DFT results

We ran r²SCAN+rVV10 on the etch step (*Si)2SiF2 + H2O(g) → (*Si)SiF2(OH) + *SiH (H2O breaking the Si-Si back bond; once the site has reacted with 1 F2) on Si(100)-(2×1), with one F on each dimer atom (1.18 nm² cell) (remark: its k-points omit Γ, so the gap may be too wide) and found that its highest occupied orbital energy of the initial slab on the absolute vacuum scale is -6.76 eV and its energy of the lowest unoccupied state of the initial slab, referenced to vacuum is -5.31 eV.
We ran r²SCAN+rVV10 on an inhibitor layer of butanethiol (bound by BuSH → C4H9S* + H*, opening a bond of the surface) on amorphous Si3N4 surface with 4.3 F atoms and 4.3 NH groups per nm² (1.16 nm² cell, 0.9 molecules per nm²) (remark: one patch of a glass that a learned potential made; sensitive to the site; the slab has a lower form; this layer may not form) and found that its absolute energy of the slab's highest occupied level (vs. vacuum) is -5.94 eV and its E_CBM − E_vac of the slab is -1.57 eV.